Computed values

Compound, Case, Method, Remark, Site-projected s spin magnetisation (PAW sphere) [electrons], l = 1 projected spin population in the atom's PAW augmentation sphere [electrons], Local d spin magnetization in the PAW sphere [electrons]
amorphous InGaZnO4 generated with a cooling rate of 3 K/ps, "Ga atom (neighbours O at 1.84, 1.85, 1.89 and 2.03 Å; nearest metal Ga at 2.73 Å; 1.61 Å from the defect) at an O vacancy (charge +1; the missing O was bonded to 1 In, 1 Ga and 1 Zn; nearest metals Ga at 1.6 Å, Zn at 1.8 Å, In at 2.0 Å, Zn at 3.4 Å and In at 3.4 Å)", r2SCAN meta-GGA, a learned potential made the glass; this form is never the stable one in HSE06, 0.031, 0.029, 0.008